{"compound": "cyclo[C(CHCH)CHCHCHCHCH]* + O* → cyclo[C(CHC)CHCHCHCHCH]* + OH* on Mo(111)", "method": "optB88-vdW//rev-vdW-DF2", "remark": "the same calculation in rev-vdW-DF2 missed its lab check", "activation barrier from the separately adsorbed reactants [eV]": 0.66}
{"compound": "reaction Ru(EtCp)(dmpd)* + O* → Ru(dmpd)* + cyclo[C(CH2CH3)(O)CHCHCHCH]* on Ru(0001) precovered with 7.5 O per nm²", "system": "1.59 nm² cell, dmpd: 2,4-dimethylpentadienyl", "method": "rev-vdW-DF2", "remark": "this method missed its lab check on clean surfaces' barriers; the path may rise further; only an estimate, as no saddle converged", "activation barrier from the separately adsorbed reactants [eV]": 2.52}